DFT results

DFT-r2SCAN gives Cu2AuIn4 [#12] a density of states within about 0.2 eV of the Fermi level of 0.356 states/eV per atom, a shear modulus (Hill average) of 27.81 GPa, a Young's modulus (Hill average) of 74.64 GPa, a Poisson's ratio (Hill average) of 0.342, a longitudinal speed of sound in a polycrystal of 3.580 km/s and a transverse speed of sound in a polycrystal of 1.755 km/s.
N12-SX predicts that Nb2Pt [#140] has a density of states within about 0.2 eV of the Fermi level of 0.528 states/eV per atom.
vdW-DF-C09 gives Ca2Ir2Al [#71] (-1.5% strain applied along the [001] axis) a density of states within about 0.2 eV of the Fermi level of 0.408 states/eV per atom.
DFT-PBEsol predicts that Sr2Pd3AgBi4 [#115] has a density of states within about 0.2 eV of the Fermi level of 0.415 states/eV per atom.
DFT-PBEsol predicts that Co2Ni2IrAl5 [P2/m] has a density of states within about 0.2 eV of the Fermi level of 0.499 states/eV per atom, a spin polarisation near the Fermi level of 8.74 % and a largest spin moment on one atom of 0.290 μB.
AM05 gives Ti6Ge2Pt [#189] a density of states within about 0.2 eV of the Fermi level of 0.979 states/eV per atom.
PBEsol+SOC predicts that Ag2CoSnS4 [I-42m] has a density of states within about 0.2 eV of the Fermi level of 0.357 states/eV per atom, a largest spin moment on one atom of 2.141 μB and a largest orbital moment on one atom, in size of 0.187 μB.
DFT-PBEsol predicts that NbZn2In [#123] (at the lattice parameters of NbZn2Al) has a density of states within about 0.2 eV of the Fermi level of 0.214 states/eV per atom, a mean Fermi velocity of 7.410 10⁵ m/s, a shear modulus (Hill average) of 103.5 GPa, a Young's modulus (Hill average) of 264.6 GPa, an elastic constant C11 of 321.7 GPa and an elastic constant C12 of 177.9 GPa.